Calculated properties

Pd5PtCu2 (space group I4/mmm) by AM05 (remark: doubtful: it includes the strain energy of another functional's geometry) → energy of mixing from Pt3Cu and Pd3Cu in the P4/mmm structure -7.089 meV/atom